Computed values

r2SCAN on r2SCAN+rVV10 geometries predicts that a surface W atom (bonded to 10 W, and to Si of the adsorbate; level with the adsorbate-free surface's top heavy atom) beside intact adsorbed SiF4 on bare W(110) (coverage 0.88 per nm²) (remark: partly dissociated, with a bond stretched by over 18%; at best metastable, as a reacted form is lower) has a ground-state QTAIM charge of W of 0.02 e and a Bader charge on core-ionised W, counting the hole's positive charge of -0.62 e. DFT (r2SCAN) gives an In atom (bonded to 5 O; 3.29 Å from the defect) at an O vacancy holding two H (charge 0; as two H on metals; the missing O was bonded to 1 In, 1 Ga and 1 Zn; nearest metals Zn at 2.6 Å, In at 2.6 Å, Ga at 2.7 Å, Zn at 2.9 Å and Zn at 3.2 Å) in amorphous InGaZnO4 of low density (5.53 g/cm³) (remark: not checked against measurements; a learned potential made the glass; with the core hole its sign may differ) an In 1s binding energy shift without final-state effects, relative to the In average in the defect-free film of -0.39 eV and an initial-state chemical shift of the In 1s XPS binding energy from the same atom's defect-free value of -0.12 eV.